Calculated properties

r2SCAN+rVV10 predicts that Ge2P2S6 (Pc, No. 7) (calculated at 300 K) has a frequency at 50% cumulative lattice thermal conductivity of 29 1/cm and a frequency at 90% cumulative lattice thermal conductivity of 71 1/cm.